1. ordered Sn0.5Ge0.25Si0.25 (Cm), neutral oxygen interstitial defect, cell size N_atoms = 24: HSE06 (remark: doubtful: the average over energy may be far from the value at the Fermi level itself, and can even change the other way) density of states within about 0.4 eV of the Fermi level 0.013 states/eV per atom
2. WPt14Pd (P4/mmm): HSE06 density of states within about 0.4 eV of the Fermi level 0.887 states/eV per atom
3. Mg9In2Al (P4/mmm): HSE12s density of states within about 0.4 eV of the Fermi level 0.358 states/eV per atom
4. Sc4Ru2GaSn (R-3m), aluminum incorporated on the gallium sublattice, 1 out of 4: OFR2 density of states within about 0.4 eV of the Fermi level 0.508 states/eV per atom
5. Mg2Pt6B (Fm-3m), neutral magnesium on the platinum site, cell size N_atoms = 36: HSE06 density of states within about 0.4 eV of the Fermi level 0.234 states/eV per atom
6. Ti6PtAu (Pm-3): MS0 density of states within about 0.4 eV of the Fermi level 1.097 states/eV per atom
7. D019 Mn3Ga, sodium incorporated on the manganese sublattice, 1 out of 18: PBEsol (remark: not the ground state; doubtful) density of states within about 0.4 eV of the Fermi level 1.064 states/eV per atom, spin polarisation near the Fermi level 0.95 %, net spin moment of the cell 13.79 μB, largest spin moment on one atom 2.263 μB
8. Mg2Tl (P31m), neutral Tl vacancy (site 1 of 2), 54-atom cell: HSE06 density of states within about 0.4 eV of the Fermi level 0.337 states/eV per atom